First-principles data

Calculations on MnFe₅B₃ (#140) with r2SCAN meta-GGA yield a theoretical density of 7.12 g/cm³, a decomposition energy ΔE_d (compound minus competing phases) of 287 meV atom⁻¹, a cohesion energy of 4.99 eV atom⁻¹ and an electronic density of states at the Fermi level N(E_F) of 0.28 per eV per atom.

With r2SCAN meta-GGA, we obtain for Li₇Ni₂N₃ (#164) a theoretical density of 2.69 g/cm³, a decomposition energy ΔE_d (compound minus competing phases) of 4 meV atom⁻¹ and a cohesion energy of 3.32 eV atom⁻¹.

Calculations on RhTiS₃ (#2) (spin polarization neglected) with r2SCAN+rVV10 yield a theoretical density of 4.99 g/cm³, a cohesion energy of 5.10 eV atom⁻¹ and an electronic density of states at the Fermi level N(E_F) of 0.289 per eV per atom.

Calculations on Ca₃Ti₃Cu₄ (#38) with r2SCAN meta-GGA yield a theoretical density of 3.92 g/cm³, a decomposition energy ΔE_d (compound minus competing phases) of 79 meV atom⁻¹, a cohesion energy of 3.62 eV atom⁻¹ and an electronic density of states at the Fermi level N(E_F) of 0.85 per eV per atom.

With r2SCAN+U, we obtain for NiHf₂O₅ (#63) a theoretical density of 7.82 g/cm³ and a decomposition energy ΔE_d (compound minus competing phases) of 105 meV atom⁻¹.

Calculations on GdAlO₂ (#14) with r2SCAN meta-GGA yield a theoretical density of 7.06 g/cm³, a decomposition energy ΔE_d (compound minus competing phases) of 87 meV atom⁻¹, a cohesion energy of 6.33 eV atom⁻¹ and an electronic density of states at the Fermi level N(E_F) of 0.06 per eV per atom.

Calculations on Co₆GaGe (#225) with r2SCAN meta-GGA yield a theoretical density of 8.86 g/cm³, a decomposition energy ΔE_d (compound minus competing phases) of 81 meV atom⁻¹, a cohesion energy of 4.38 eV atom⁻¹ and an electronic density of states at the Fermi level N(E_F) of 0.59 per eV per atom.

Calculations on AgInZrTe₄ (#1) with r2SCAN+rVV10 yield a theoretical density of 6.18 g/cm³, a decomposition energy ΔE_d (compound minus competing phases) of 97 meV atom⁻¹ and a cohesion energy of 3.66 eV atom⁻¹.

Calculations on Ca2Ag2SiO5 (C2) with r2SCAN meta-GGA yield a theoretical density of 4.34 g/cm³, a decomposition energy ΔE_d (compound minus competing phases) of 32 meV atom⁻¹ and a cohesion energy of 5.22 eV atom⁻¹.

Calculations on Cu₃CdSbS₅ (#143) with r2SCAN+rVV10 yield a theoretical density of 4.81 g/cm³, a decomposition energy ΔE_d (compound minus competing phases) of 70 meV atom⁻¹, a cohesion energy of 3.54 eV atom⁻¹ and an electronic density of states at the Fermi level N(E_F) of 0.52 per eV per atom.

With r2SCAN meta-GGA, we obtain for FrRb₃O (#221) a theoretical density of 3.54 g/cm³ and a decomposition energy ΔE_d (compound minus competing phases) of 284 meV atom⁻¹.

With DFT (PBEsol), we obtain for Li₂Fe₃Pd₃Al₈ (#221) a theoretical density of 5.75 g/cm³ and an electronic density of states at the Fermi level N(E_F) of 0.40 per eV per atom.

With r2SCAN+U, we obtain for Na₂FeIrO₆ (#148) a theoretical density of 5.92 g/cm³, a decomposition energy ΔE_d (compound minus competing phases) of 47 meV atom⁻¹ and an electronic density of states at the Fermi level N(E_F) of 0.32 per eV per atom.

Calculations on RuCu (#164) with r2SCAN meta-GGA yield a theoretical density of 10.67 g/cm³, a decomposition energy ΔE_d (compound minus competing phases) of 148 meV atom⁻¹, a cohesion energy of 4.95 eV atom⁻¹ and an electronic density of states at the Fermi level N(E_F) of 0.78 per eV per atom.

Calculations on ZrTi₅C₆ (#12) with r2SCAN meta-GGA yield a theoretical density of 5.23 g/cm³, a decomposition energy ΔE_d (compound minus competing phases) of 45 meV atom⁻¹, a cohesion energy of 7.17 eV atom⁻¹ and an electronic density of states at the Fermi level N(E_F) of 0.13 per eV per atom.

With r2SCAN+rVV10, we obtain for KNaPdTe₂ (#36) a theoretical density of 4.75 g/cm³ and a cohesion energy of 3.15 eV atom⁻¹.

Calculations on CrVO₄ (chromium vanadate) (#31) with r2SCAN+U yield a theoretical density of 4.65 g/cm³.

Calculations on LaNiInRuO₆ (#129) with r2SCAN+U yield a theoretical density of 7.04 g/cm³, a decomposition energy ΔE_d (compound minus competing phases) of 302 meV atom⁻¹ and an electronic density of states at the Fermi level N(E_F) of 0.09 per eV per atom.

Calculations on BiIrO₃ (#15) (spin polarization neglected) with r2SCAN+rVV10 yield a theoretical density of 10.98 g/cm³, a cohesion energy of 4.76 eV atom⁻¹ and an electronic density of states at the Fermi level N(E_F) of 0.309 per eV per atom.

With r2SCAN meta-GGA, we obtain for Ti₇Nb₂Mn₁₂AlSn₂ (#164) a theoretical density of 6.36 g/cm³, a cohesion energy of 4.06 eV atom⁻¹ and an electronic density of states at the Fermi level N(E_F) of 0.641 per eV per atom.

With r2SCAN+U, we obtain for Ag₂HfVO₅ (#129) a theoretical density of 7.48 g/cm³, a decomposition energy ΔE_d (compound minus competing phases) of 185 meV atom⁻¹ and an electronic density of states at the Fermi level N(E_F) of 0.21 per eV per atom.

With r2SCAN+rVV10, we obtain for LaGaBr₆ (#13) (spin polarization neglected) a theoretical density of 4.23 g/cm³ and a cohesion energy of 3.55 eV atom⁻¹.

Calculations on FeScRuO5 (Pmc21) with r2SCAN+U yield a theoretical density of 5.37 g/cm³ and a decomposition energy ΔE_d (compound minus competing phases) of 114 meV atom⁻¹.

With r2SCAN meta-GGA, we obtain for In2Ge3N4 (P21/m) a theoretical density of 6.08 g/cm³, a decomposition energy ΔE_d (compound minus competing phases) of 30 meV atom⁻¹, a cohesion energy of 4.05 eV atom⁻¹ and an electronic density of states at the Fermi level N(E_F) of 0.10 per eV per atom.

With r2SCAN+rVV10, we obtain for B3AsP2 (Imm2) a theoretical density of 3.82 g/cm³, a decomposition energy ΔE_d (compound minus competing phases) of 10 meV atom⁻¹ and a cohesion energy of 5.21 eV atom⁻¹.

Calculations on BaV₆O₁₆ (#2) with r2SCAN+U yield a theoretical density of 3.44 g/cm³ and a decomposition energy ΔE_d (compound minus competing phases) of 9 meV atom⁻¹.

Calculations on Ti₂WCo₉ (#164) with r2SCAN meta-GGA yield a theoretical density of 9.83 g/cm³, a decomposition energy ΔE_d (compound minus competing phases) of 80 meV atom⁻¹, a cohesion energy of 5.05 eV atom⁻¹ and an electronic density of states at the Fermi level N(E_F) of 0.80 per eV per atom.

With r2SCAN meta-GGA, we obtain for CoAlSi (#11) a theoretical density of 4.71 g/cm³, a decomposition energy ΔE_d (compound minus competing phases) of 67 meV atom⁻¹, a cohesion energy of 4.69 eV atom⁻¹ and an electronic density of states at the Fermi level N(E_F) of 0.49 per eV per atom.

With r2SCAN+rVV10, we obtain for Mn9Te2Cl16 (Pnnm) a theoretical density of 3.60 g/cm³, a decomposition energy ΔE_d (compound minus competing phases) of 42 meV atom⁻¹ and a cohesion energy of 3.60 eV atom⁻¹.

With r2SCAN meta-GGA, we obtain for Co15Ni2Pd (P-31m) a theoretical density of 9.13 g/cm³, a decomposition energy ΔE_d (compound minus competing phases) of 46 meV atom⁻¹, a cohesion energy of 4.65 eV atom⁻¹ and an electronic density of states at the Fermi level N(E_F) of 0.68 per eV per atom.

With r2SCAN meta-GGA, we obtain for W2MoSi3 (P4/nmm) a theoretical density of 10.86 g/cm³, a decomposition energy ΔE_d (compound minus competing phases) of 37 meV atom⁻¹, a cohesion energy of 6.21 eV atom⁻¹ and an electronic density of states at the Fermi level N(E_F) of 0.23 per eV per atom.

Calculations on NiAs-type VTe (P63/mmc) with r2SCAN+rVV10 yield a theoretical density of 6.54 g/cm³.